adlayer of vtms on Al/Cu-terminated θ-CuAl2(101), 1.88 nm² cell, vtms: vinyltrimethylsilane, SiC5H12 by RPBE//rev-vdW-DF2 (remark: not checked against measurements; the surface itself rearranges) → average adsorption energy per adsorbate at a coverage of 3.2 nm⁻² (negative if bound) 0.96 eV
adlayer of dmbd on Al/Ru-terminated RuAl(110), 1.01 nm² cell, dmbd: 2,3-dimethylbutadiene by r²SCAN+rVV10//rev-vdW-DF2 (remark: not checked against measurements; the slab's lower magnetic state isn't used) → average adsorption energy per adsorbate at a coverage of 1.0 nm⁻² (negative if bound) -2.44 eV, average adsorption energy per adsorbate at a coverage of 2.0 nm⁻² (negative if bound) -2.17 eV, average adsorption energy per adsorbate at a coverage of 3.0 nm⁻² (negative if bound) -1.73 eV
CO adlayer on the Al/Cu-terminated (001) surface of η2-CuAl (axis setting b < c < a), slab cell with a surface area of 1.23 nm² by rev-vdW-DF2 (remark: not checked against measurements) → average adsorption energy per adsorbate at a coverage of 0.8 nm⁻² (negative if bound) -0.77 eV, average adsorption energy per adsorbate at a coverage of 4.1 nm⁻² (negative if bound) -0.72 eV, average adsorption energy per adsorbate at a coverage of 5.7 nm⁻² (negative if bound) -0.70 eV, average adsorption energy per adsorbate at a coverage of 8.1 nm⁻² (negative if bound) -0.70 eV, average adsorption energy per adsorbate at a coverage of 9.7 nm⁻² (negative if bound) -0.70 eV, average adsorption energy per adsorbate at a coverage of 12.2 nm⁻² (negative if bound) -0.61 eV
cod adlayer on Ir(100), 1.86 nm² cell, cod: 1,5-cyclooctadiene by rev-vdW-DF2 (remark: not checked against measurements; at best metastable in rev-vdW-DF2; a forced packing, past saturation) → average adsorption energy per adsorbate at a coverage of 4.8 nm⁻² (negative if bound) 0.65 eV